Within r2SCAN, Cs3VO5 (No. 19) is found to have a formation energy of -2.0 eV/atom.